{"formula": "Ag2PbMnF8", "sg": "#10", "xc": "r²SCAN+U", "⟨q_Bader⟩(Ag) [e]": 0.85, "⟨q_Bader⟩(Pb) [e]": 1.64, "⟨q_Bader⟩(Mn) [e]": 2.24, "⟨q_Bader⟩(F) [e]": -0.70}
{"formula": "Ti4InGe7", "sg": "#119", "xc": "r2SCAN", "⟨q_Bader⟩(Ti) [e]": 1.28, "⟨q_Bader⟩(In) [e]": 0.04, "⟨q_Bader⟩(Ge) [e]": -0.74}
{"formula": "NbMn", "sg": "#221", "xc": "r2SCAN", "⟨q_Bader⟩(Nb) [e]": 0.74, "⟨q_Bader⟩(Mn) [e]": -0.74}
{"formula": "C7H16ClN3SSn", "sg": "#2", "xc": "r²SCAN+rVV10", "⟨q_Bader⟩(N) [e]": -1.02, "⟨q_Bader⟩(H) [e]": 0.07, "⟨q_Bader⟩(Sn) [e]": 1.77, "⟨q_Bader⟩(C) [e]": 0.17, "⟨q_Bader⟩(S) [e]": -0.38, "⟨q_Bader⟩(Cl) [e]": -0.71}
{"formula": "In2Ti3Se6", "sg": "#2", "xc": "r2SCAN", "⟨q_Bader⟩(In) [e]": 0.72, "⟨q_Bader⟩(Ti) [e]": 1.63, "⟨q_Bader⟩(Se) [e]": -1.06}
{"formula": "Gd2RuAl3", "sg": "#194", "xc": "r2SCAN", "⟨q_Bader⟩(Gd) [e]": 1.27, "⟨q_Bader⟩(Ru) [e]": -2.98, "⟨q_Bader⟩(Al) [e]": 0.15}
{"formula": "C30H26F8S2", "sg": "#2", "xc": "r²SCAN+rVV10", "⟨q_Bader⟩(C) [e]": 0.16, "⟨q_Bader⟩(H) [e]": 0.00, "⟨q_Bader⟩(S) [e]": 0.29, "⟨q_Bader⟩(F) [e]": -0.68}
{"formula": "Hg(NO3)(OH)", "sg": "#14", "xc": "r²SCAN+rVV10", "⟨q_Bader⟩(Hg) [e]": 1.19, "⟨q_Bader⟩(N) [e]": 0.89, "⟨q_Bader⟩(H) [e]": 0.65, "⟨q_Bader⟩(O) [e]": -0.68}
{"formula": "LaCuOS", "sg": "#129", "xc": "r2SCAN", "⟨q_Bader⟩(La) [e]": 2.04, "⟨q_Bader⟩(Cu) [e]": 0.43, "⟨q_Bader⟩(O) [e]": -1.33, "⟨q_Bader⟩(S) [e]": -1.14}
{"formula": "LaGaAl2", "sg": "#38", "xc": "r2SCAN", "⟨q_Bader⟩(La) [e]": 1.30, "⟨q_Bader⟩(Ga) [e]": -1.01, "⟨q_Bader⟩(Al) [e]": -0.14}
{"formula": "Mn3Fe", "sg": "Cmmm", "xc": "r2SCAN", "⟨q_Bader⟩(Mn) [e]": 0.09, "⟨q_Bader⟩(Fe) [e]": -0.27}
{"formula": "C8H14CdO12", "sg": "#2", "xc": "r²SCAN+rVV10", "⟨q_Bader⟩(Cd) [e]": 1.44, "⟨q_Bader⟩(H) [e]": 0.49, "⟨q_Bader⟩(C) [e]": 0.83, "⟨q_Bader⟩(O) [e]": -1.25}
{"formula": "Fr2NaMnAs2", "sg": "#72", "xc": "r²SCAN+rVV10", "⟨q_Bader⟩(Fr) [e]": 0.66, "⟨q_Bader⟩(Na) [e]": 0.79, "⟨q_Bader⟩(Mn) [e]": 0.83, "⟨q_Bader⟩(As) [e]": -1.47}
{"formula": "Rb2Cu3PdF12", "sg": "#166", "xc": "r²SCAN+U", "⟨q_Bader⟩(Rb) [e]": 0.94, "⟨q_Bader⟩(Cu) [e]": 1.46, "⟨q_Bader⟩(Pd) [e]": 1.87, "⟨q_Bader⟩(F) [e]": -0.68}
{"formula": "novgorodovaite (Ca2(C2O4)Cl2·2H2O)", "xc": "r2SCAN", "⟨q_Bader⟩(Ca) [e]": 1.66, "⟨q_Bader⟩(H) [e]": 0.61, "⟨q_Bader⟩(C) [e]": 1.75, "⟨q_Bader⟩(O) [e]": -1.29, "⟨q_Bader⟩(Cl) [e]": -0.77}
{"formula": "Ca3ZrTa3N8", "sg": "#166", "xc": "r2SCAN", "⟨q_Bader⟩(Ca) [e]": 1.43, "⟨q_Bader⟩(Zr) [e]": 2.28, "⟨q_Bader⟩(Ta) [e]": 2.50, "⟨q_Bader⟩(N) [e]": -1.76}